First-principles data

Q: What does HSE06 on r²SCAN geometries give for an O atom (bonded to 3 Ga; 2.66 Å from the defect) at interstitial H (charge -1; as a hydroxyl; nearest metals Ga at 2.4 Å, Ga at 2.5 Å, Ga at 2.6 Å, Ga at 2.6 Å and Ga at 2.9 Å) in amorphous Ga2O3 (a-Ga2O3) (remark: such values missed their lab check; a learned potential made the glass; metals trap two of the electrons; includes a lasting rearrangement of the glass)?
A: The oxygen-17 quadrupolar coupling C_Q is 6.27 MHz.

Q: What does HSE06 on r²SCAN geometries give for an O atom (bonded to 1 Ga and 3 Zn; 3.62 Å from the defect) at interstitial H (charge -1; as a hydroxyl; nearest metals Ga at 2.5 Å, Zn at 2.6 Å, Zn at 2.8 Å, Zn at 2.8 Å and Ga at 3.1 Å) in amorphous Ga-Zn oxide (Ga:Zn = 1:1) (remark: such values missed their lab check; a learned potential made the glass; metals trap two of the electrons; includes a lasting rearrangement of the glass)?
A: The oxygen-17 quadrupolar coupling C_Q is 2.99 MHz.